Mg3NbPd12 (space group P4/mmm) was studied in r²SCAN, where its reflectance at 450 nm equals 56 %, its reflectance at 550 nm equals 62 %, its reflectance at 633 nm equals 64 % and its reflectance at 650 nm equals 64 %.

Pd8Ga2Bi (space group C2/m) was studied in r²SCAN, where its reflectance at 450 nm equals 51 %, its reflectance at 550 nm equals 58 %, its reflectance at 633 nm equals 61 % and its reflectance at 650 nm equals 61 %.

ZrTiAuIn (space group P4mm) was studied in r²SCAN, where its reflectance at 450 nm equals 43 %, its reflectance at 550 nm equals 49 %, its reflectance at 633 nm equals 49 % and its reflectance at 650 nm equals 49 %.

Within r²SCAN, Ca3Ni6GaB2 (space group R-3m) is found to have a reflectance at 450 nm of 44 %, a reflectance at 550 nm of 49 %, a reflectance at 633 nm of 55 % and a reflectance at 650 nm of 56 %.

Within r²SCAN, MgAg12Al3 (space group P4/mmm) is found to have a reflectance at 450 nm of 55 %, a reflectance at 550 nm of 78 %, a reflectance at 633 nm of 77 % and a reflectance at 650 nm of 78 %.

Within r²SCAN, Ta5Cu4Ge4 (space group I4/m) is found to have a reflectance at 450 nm of 46 %, a reflectance at 550 nm of 49 %, a reflectance at 633 nm of 52 % and a reflectance at 650 nm of 52 %.

Within r²SCAN, CaIn2N2 (space group R-3m) is found to have a reflectance at 450 nm of 28 %, a reflectance at 550 nm of 36 %, a reflectance at 633 nm of 39 % and a reflectance at 650 nm of 40 %.

Ni9Ga2Al (space group P4/mmm) was studied in r²SCAN, where its reflectance at 450 nm equals 61 %, its reflectance at 550 nm equals 67 %, its reflectance at 633 nm equals 68 % and its reflectance at 650 nm equals 69 %.

Within r²SCAN, L21 Co2TiSn is found to have a reflectance at 450 nm of 57 %, a reflectance at 550 nm of 61 %, a reflectance at 633 nm of 55 % and a reflectance at 650 nm of 53 %.

Within r²SCAN, V4Mn3Ga (space group Pmmm) is found to have a reflectance at 450 nm of 50 %, a reflectance at 550 nm of 48 %, a reflectance at 633 nm of 49 % and a reflectance at 650 nm of 49 %.

Y4GeSb2Se (space group P2/m) was studied in r2SCAN+rVV10, where its reflectance at 450 nm equals 34 %, its reflectance at 550 nm equals 37 %, its reflectance at 633 nm equals 38 % and its reflectance at 650 nm equals 38 %.

La2Ni3Ga6 (space group P-62m) was studied in r²SCAN, where its reflectance at 450 nm equals 48 %, its reflectance at 550 nm equals 43 %, its reflectance at 633 nm equals 56 % and its reflectance at 650 nm equals 59 %.

Within r²SCAN, Y2Ni3P4 (space group P-4m2) is found to have a reflectance at 450 nm of 43 %, a reflectance at 550 nm of 43 %, a reflectance at 633 nm of 46 % and a reflectance at 650 nm of 46 %.

BaIrZn3 (space group P4/nmm) was studied in r²SCAN, where its reflectance at 450 nm equals 37 %, its reflectance at 550 nm equals 30 %, its reflectance at 633 nm equals 24 % and its reflectance at 650 nm equals 21 %.

Within r²SCAN, HoHg2 (space group P6/mmm) is found to have a reflectance at 450 nm of 46 %, a reflectance at 550 nm of 52 %, a reflectance at 633 nm of 56 % and a reflectance at 650 nm of 56 %.

Y4MgZn5 (space group P4/mmm) was studied in r²SCAN, where its reflectance at 450 nm equals 52 %, its reflectance at 550 nm equals 55 %, its reflectance at 633 nm equals 57 % and its reflectance at 650 nm equals 58 %.

Ti4Ir3Pd (space group Pmma) was studied in r²SCAN, where its reflectance at 450 nm equals 50 %, its reflectance at 550 nm equals 51 %, its reflectance at 633 nm equals 55 % and its reflectance at 650 nm equals 55 %.

Within r²SCAN, Ca8Cu2In (space group C2/m) is found to have a reflectance at 450 nm of 57 %, a reflectance at 550 nm of 64 %, a reflectance at 633 nm of 64 % and a reflectance at 650 nm of 65 %.

Within r²SCAN, η-carbide W4Ni2C is found to have a reflectance at 450 nm of 52 %, a reflectance at 550 nm of 56 %, a reflectance at 633 nm of 57 % and a reflectance at 650 nm of 57 %.

Within r²SCAN, Au3Bi (space group R-3m) is found to have a reflectance at 450 nm of 56 %, a reflectance at 550 nm of 60 %, a reflectance at 633 nm of 63 % and a reflectance at 650 nm of 62 %.

Y4NiIr2 (space group R-3m) was studied in r²SCAN, where its reflectance at 450 nm equals 39 %, its reflectance at 550 nm equals 48 %, its reflectance at 633 nm equals 53 % and its reflectance at 650 nm equals 54 %.

ordered Ca2Hg0.5Cd0.5Pb (space group R-3m) was studied in r²SCAN, where its reflectance at 450 nm equals 48 %, its reflectance at 550 nm equals 62 %, its reflectance at 633 nm equals 71 % and its reflectance at 650 nm equals 71 %.

TiIrCu (space group Cmcm) was studied in r²SCAN, where its reflectance at 450 nm equals 53 %, its reflectance at 550 nm equals 51 %, its reflectance at 633 nm equals 54 % and its reflectance at 650 nm equals 55 %.

Within r²SCAN, NbNiSn (space group F-43m) is found to have a reflectance at 450 nm of 55 %, a reflectance at 550 nm of 61 %, a reflectance at 633 nm of 53 % and a reflectance at 650 nm of 51 %.